First-principles data

rev-vdW-DF2//r2SCAN+rVV10 run on hydroxylated rutile-SnO2(110) carrying 4.7 terminal OH nm⁻² and 4.7 bridging OH nm⁻², reaction O-H* + HfCl4 → O-HfCl3* + HCl (first ligand exchange), 1.29 nm² slab cell (remark: not checked against measurements; a more strongly bound state lies off this path; sensitive to the slab's thickness) finished: adsorption energy before reaction (negative if bound) = -1.29 eV
GGA-PBEsol run on baddeleyite-type hafnium oxide, Mn_i diffusion, path: the lowest for long-range travel along one line, charge +2 (remark: a change of spin could lower the barrier; the supercell may bias an open shell's anisotropy; not checked against measurements) finished: lowest principal value of the saddle's elastic dipole less the ground state's orientation average (positive if it expands the crystal) = 1.1 eV, middle principal value of the saddle's elastic dipole less the ground state's orientation average (positive if it expands the crystal) = 8.2 eV, highest principal value of the saddle's elastic dipole less the ground state's orientation average (positive if it expands the crystal) = 19.1 eV
HSE run on one Cl atom replacing one O atom in amorphous In-Ga-Zn oxide (In:Ga:Zn atomic ratio 3:2:1), O site coordinated by one Ga (1.89 Å), one Zn (1.94 Å) and two In (2.18, 2.49 Å) in the pristine host (remark: a learned potential made the glass; not checked against measurements; one site in one model) finished: transition level below conduction band (+1/-1) = -1.30 eV
r²SCAN run on monoclinic gallium oxide, migration of the C_O–V_O pair, path: the lowest for long-range travel along one line, charge 0 (remark: a rival form or path lies close; not checked against measurements) finished: lowest principal value of the saddle's elastic dipole less the ground state's orientation average (positive if it expands the crystal) = -26.6 eV, middle principal value of the saddle's elastic dipole less the ground state's orientation average (positive if it expands the crystal) = -4.1 eV, highest principal value of the saddle's elastic dipole less the ground state's orientation average (positive if it expands the crystal) = 9.9 eV
r2SCAN+rVV10 run on layered hexagonal phase of ZnO with a magnesium cation fraction of 50%, constrained to stay flat, 0 GPa, Zn24Mg24O48 quasirandom supercell, single configuration (remark: not checked against measurements) finished: energy relative to the wurtzite phase = 6.1 meV per formula unit
r²SCAN run on α-gallium nitride, substitutional Al impurity at the Ga site neighboring interstitial F, charge +1, Cs symmetry, local vibrational mode: the 6th highest of 7, in a phonon gap finished: share of the mode's kinetic energy (on the defect's Al) = 0.46, share of the mode's kinetic energy (on an N 1.85 Å from the defect's Al, the higher in share of 2 such) = 0.08, share of the mode's kinetic energy (on an N 1.85 Å from the defect's Al, the lower in share of 2 such) = 0.08, share of the mode's kinetic energy (on a nearby Ga, the higher in share of 2 such) = 0.07, share of the mode's kinetic energy (on a nearby Ga, the lower in share of 2 such) = 0.07, angle of the motion from the c axis (for the defect's Al) = 89 degrees
r²SCAN run on a-InGaZnO4 (cooling rate 3 K/ps), 11 non-hydroxyl O atoms (those within 4 Å of the defect) at interstitial H (charge +1; as a hydroxyl; nearest metals Zn at 2.5 Å, Zn at 2.6 Å, In at 2.7 Å, Zn at 2.9 Å and Zn at 3.0 Å) (remark: not checked against measurements; a learned potential made the glass; without the cell's charged background, about 0.2 eV higher per unit of positive charge) finished: mean initial-state O 1s binding-energy shift (relative to the same atoms without the defect) = 0.05 eV
scalar-relativistic CCSD(T) run on isolated neutral Xe–La diatomic system, lowest electronic state found, head-on collision, vs. center-of-mass energy (remark: not checked against measurements) finished: distance of closest approach (at 1 eV) = 2.769 Å, distance of closest approach (at 3 eV) = 2.461 Å, distance of closest approach (at 10 eV) = 2.092 Å, distance of closest approach (at 30 eV) = 1.754 Å, distance of closest approach (at 1000 eV) = 0.755 Å, distance of closest approach (at 3000 eV) = 0.539 Å
r2SCAN ΔSCF on r2SCAN+rVV10 geometries run on Ru(0001)-(2×2) with 0.25 ML of O in hcp sites, C atom (bonded to 3 H and C; one of 2 alike) of intact adsorbed Ru(EtCp)2, adsorption density 0.99 nm⁻² (remark: not checked against measurements; the hole is probably overscreened in this small cell) finished: core-level C 1s binding-energy shift (relative to C bonded to 3 H and C in gaseous Ru(EtCp)2, after adding the adsorbate-free surface's work function) = -0.19 eV, final-state (screening) part of the C 1s shift (relative to C bonded to 3 H and C in gaseous Ru(EtCp)2, after adding the adsorbate-free surface's work function) = -1.32 eV
harmonic transition-state theory on RPBE//rev-vdW-DF2 run on MoHO2F* → MoO2F* + H* on Mo(110) finished: log10 of the forward rate constant in s⁻¹ (200 °C) = 11.5, log10 of the forward rate constant in s⁻¹ (300 °C) = 11.9, log10 of the forward rate constant in s⁻¹ (400 °C) = 12.1, log10 of the backward rate constant in s⁻¹ (300 °C, per site at unit coverages) = 9.8
HSE run on C (carbon) (space group Fd-3m), interstitial C, charge +1, spin 1/2, about D2 symmetry, nucleus: C with 4 C at 1.51 to 1.55 Å, 2.19 Å from the atom with the most spin, mean of 4 alike finished: principal ¹³C hyperfine value (smallest in size) = 8.85 MHz, principal ¹³C hyperfine value (middle in size) = 9.34 MHz, principal ¹³C hyperfine value (largest in size) = 11.6 MHz, core-polarization part of the isotropic ¹³C hyperfine coupling = 0.28 MHz
ωB97M-V//ωB97X-D3(BJ) run on the gas-phase dissociation GaMe(NCO)⁺ → GaMe + NCO⁺ (remark: not checked against measurements) finished: dissociation energy at 0 K = 7.58 eV
r²SCAN run on rocksalt-structured AlN with substitutional Gd at a cation fraction of 25%, 0 GPa, Al36Gd12N48 quasirandom supercell, single configuration (remark: the same calculation in r2SCAN+rVV10 missed its lab check) finished: energy relative to the wurtzite phase = 433.9 meV per formula unit
r2SCAN+rVV10 run on originally adsorbate-free Ge(100) with buckled dimer rows in p(2×2) order, with 4.7 F nm⁻² added by adsorption, lateral cell area of 1.28 nm² finished: number of broken back bonds in the cell = 0.0
r2SCAN with HSE06 band edges run on B-Nb2O5 (space group C2/c), As on Nb's site (remark: a further charge may be stable) finished: lowest stable charge = -2 e
LAK on r2SCAN geometries run on amorphous GaZnO_x (Ga/Zn = 1/1), O atom (bonded to 1 Ga and 2 Zn; 2.70 Å from the defect) at an O vacancy (charge 0; the missing O was bonded to 1 Ga and 2 Zn; nearest metals Ga at 1.4 Å, Zn at 1.6 Å, Zn at 2.2 Å, Ga at 3.1 Å and Ga at 3.5 Å) (remark: such values missed their lab check; a learned potential made the glass) finished: quadrupole coupling C_Q of ¹⁷O = 4.60 MHz
HSE06 (partly with r2SCAN force constants) + T-matrix and Boltzmann transport run on 4H-silicon carbide, substitutional Ni impurity at the C site, 4H crystal with 1E20 cm-3 defects of charge +2, Ni shifted off the k-type C site as in a vacancy-interstitial complex, carrier-phonon scattering omitted, orientation-averaged (remark: the same calculation in r2SCAN missed its lab check on dopants that give free carriers; the defect's scattering is probably a little low; from a small supercell, whose images affect the defect strongly) finished: lattice thermal conductivity at 300 K (free paths limited by boundaries to 20 nm) = 22.7 W/(m K), lattice thermal conductivity at 300 K (free paths limited by boundaries to 100 nm) = 42.4 W/(m K), lattice thermal conductivity at 300 K (free paths limited by boundaries to 1000 nm) = 64.9 W/(m K)
r²SCAN run on TiN (space group Fm-3m), free-standing 0.48 nm diameter [100] nanowire, 8 atoms per repeat, as Ti4N4 finished: mean change in bond length on relaxing from the ideal cut = -2.6 %, largest distance between nuclei across the wire = 3.0 Å
ωB97X-D3(BJ) run on gaseous MoBr(CO), name: bromo(carbonyl)molybdenum finished: zero-point energy = 0.223 eV, lowest harmonic wavenumber = 53 cm-1, highest harmonic wavenumber = 2141 cm-1
optB88-vdW//rev-vdW-DF2 run on fluorine transfer from adsorbed CH3F to the N-terminated ε-TaN(10-11) surface to form adsorbed CH3 (remark: the same calculation in rev-vdW-DF2 missed its lab check; a structure isn't fully relaxed) finished: activation barrier from the adsorbed reactant = 0.31 eV, energy of the transition state relative to the gas-phase reactant = -0.59 eV
rev-vdW-DF2//r2SCAN+rVV10 run on (0001) surface of β-Si3N4 covered with NH2 (6.0 nm⁻²) and NH (6.0 nm⁻²), reaction N-SiH2I* + H → N-SiHI* + H2 (hydrogen abstraction by a radical; following N-H* + SiH2I2 → N-SiH2I* + HI; the grafted Si is bonded to one NH of the surface), periodic cell with a 1.50 nm² cross section (remark: not checked against measurements) finished: reaction energy (from the separated reactants to the separated products) = -0.92 eV, reaction energy (from the separated reactants to the adsorbed products, before desorption) = -0.99 eV, desorption energy of the gaseous product = 0.07 eV
r2SCAN on PBEsol geometries run on amorphous Mo80Al20, melt-quenched (remark: one sample is partly crystalline; not fully relaxed; a learned potential made the glass) finished: rough share of the projected density of states at the Fermi level (on Mo) = 99 %, rough share of the projected density of states at the Fermi level (on Al) = 1 %
r2SCAN+rVV10//rev-vdW-DF2 run on reaction Sc(CH3CH(CH2)CH3)Cp2* → Sc(CH3C(CH2)CH3)Cp2* + H* on Al/Sc-terminated Al3Sc(111) (remark: this method puts whole depositions too far uphill; a pose with a barely broken bond is lower) finished: reaction energy (each species adsorbed separately) = 0.14 eV
HSE06 ΔSCF on r2SCAN+rVV10 geometries run on bare α-Al2O3(0001), C atom (bonded to 3 H and C; one of 4 alike) of intact adsorbed Zr(NEtMe)4, coverage 0.73 per nm² (remark: its lab check passed, but had no case like this) finished: core-level C 1s binding energy (from the vacuum level of the adsorbate-free surface, calibrated to one measured line) = 289.91 eV